Computed values

1. substitutional titanium (Ti_Al) near the interface in an amorphous Al2O3-on-InGaZnO4 stack, both layers amorphous, 1.3 Å into the a-Al2O3 from interface 1: HSE06 (remark: one site in one model; shallow levels aren't counted) Fermi-level-independent charge state in the band gap of amorphous InGaZnO4 1 e